Task: estimate the ωB97M-V//r2SCAN+rVV10 result for the reaction Ga* + 3 F* + HCl(g) → Ga vacancy + GaF2Cl(g) + HF(g) at a top Ga atom (originally bonded to 5 F) on amorphous-phase GaF₃ (1.39 nm² cell) (remark: r2SCAN+rVV10 missed its lab check on which materials etch; one site of one small amorphous model).
Answer: energy change of the overall reaction per etched atom 2.55 eV

Task: estimate the RPBE result for interstitial B at the Σ5 (310)[001] symmetric tilt grain boundary in θ-CuAl2 (one solute atom per 0.91 nm²) (remark: not checked against measurements).
Answer: solute-induced change in the work of separation per solute atom in the Rice-Wang model, solute staying where cleavage leaves it (negative = embrittling) -0.14 eV

Task: estimate the rev-vdW-DF2 result for CH₂C(CH₂)NCH/CoSi₂(111) (Si-terminated) (remark: this method missed its lab check).
Answer: formation energy relative to CH₄(g), NH₃(g) and H₂(g) 4.67 eV

Task: estimate the transition-state theory on HSE06-D3(BJ)//r2SCAN+rVV10 result for the reaction O-H* + MoO2Cl2 → O-MoO2Cl* + HCl (first ligand exchange) on hydroxylated MgO (111) surface carrying 13.1 bridging OH per square nanometre (0.91 nm² cell) (remark: r2SCAN+rVV10 missed its lab check on barriers).
Answer: log10 k (s⁻¹) for barrier crossing from the adsorbed state, 100 °C 10.5, log10 k (s⁻¹) for barrier crossing from the adsorbed state, 200 °C 11.0, log10 k (s⁻¹) for barrier crossing from the adsorbed state, 300 °C 11.2 and log10 k (s⁻¹) for barrier crossing from the adsorbed state, 400 °C 11.4

Q: What does r2SCAN give for a N_O-F_O pair in rutile SnO₂ (charge 0)?
A: The atoms-in-molecules (AIM) charge of one oxygen atom 5.4 Å from the defect's center is -1.29 e.

Task: estimate the HSE06 result for Si dangling bond back-bonded to two N and one O near the Si₄O₅N₂/Si(001) interface (1.9 Å into the amorphous Si4O5N2 from interface 1, total charge 0, reaction: Si• + HCl → Si-Cl + H) (remark: one path at one site in one model; an end point may not be fully relaxed; not checked against measurements).
Answer: forward reaction barrier 0.90 eV, reverse activation energy 0.54 eV and ΔE = E_final − E_initial 0.37 eV

Task: estimate the PBEsol + Boltzmann transport with a constant mean free path result for BaHg in No. 221 (r2SCAN structure) (remark: not checked against measurements).
Answer: transverse orbital magnetoresistance ratio averaged over three axes for field times mean free path of 100 T nm 0.38 %, transverse orbital magnetoresistance ratio averaged over three axes for field times mean free path of 1000 T nm 24 %, ordinary (orbital) longitudinal magnetoresistance averaged over three axes at a field–mean-free-path product of 100 T nm 0.069 % and ordinary (orbital) longitudinal magnetoresistance averaged over three axes at a field–mean-free-path product of 1000 T nm 2.9 %

Q: What does r2SCAN ΔSCF on r2SCAN+rVV10 geometries give for a surface Ru atom (bonded to H and 9 Ru, and to Ge of the adsorbate; 1.2 Å below the adsorbate-free surface's top heavy atom) beside reacted GeH4 (split into GeH3 (on Ru) and H (on Ru)) on O-precovered Ru(0001) (0.25 ML, hcp sites, 2×2) (coverage 0.99 per nm²) (remark: its lab check passed, but had no case like this; other products may be lower)?
A: The Ru 3d5/2 BE (vs. EF, one-point calibration to experiment) is 279.67 eV, the Ru 3d5/2 binding energy shift relative to the substrate peak is -0.33 eV, the initial-state contribution to the Ru 3d5/2 core-level shift relative to the substrate peak is -0.38 eV and the relaxation contribution to the Ru 3d5/2 chemical shift with respect to the substrate peak is 0.05 eV.